When one Ti adatom on strained Au(111) (ε_xx = ε_yy = +3%) is calculated with transition-state theory on r2SCAN+rVV10 (remark: not checked against measurements; the adatom is metastable, as it's lower once it enters or rearranges the surface; functionals disagree on its spin; the prefactor is assumed, and may be tenfold off; only a scale, as the barrier is under 3 kT), the rate constant k_ex(100 °C) per path for exchange with a surface atom is 2.9e+11 s⁻¹, the rate constant k_ex(250 °C) per path for exchange with a surface atom is 6.2e+11 s⁻¹ and the rate constant k_ex(400 °C) per path for exchange with a surface atom is 9.5e+11 s⁻¹. When the W monomer on a monolayer of Zn strained pseudomorphically to Cu(111) is calculated with transition-state theory on r2SCAN+rVV10 (remark: not checked against measurements; the adatom is metastable, as it's lower once it enters or rearranges the surface; functionals disagree on its spin; the added element's arrangement is assumed; the prefactor is assumed, and may be tenfold off), the rate constant k_ex(25 °C) per path for exchange with a surface atom is 0.011 s⁻¹, the rate constant k_ex(100 °C) per path for exchange with a surface atom is 13 s⁻¹, the rate constant k_ex(250 °C) per path for exchange with a surface atom is 42000 s⁻¹ and the rate constant k_ex(400 °C) per path for exchange with a surface atom is 4.1e+06 s⁻¹.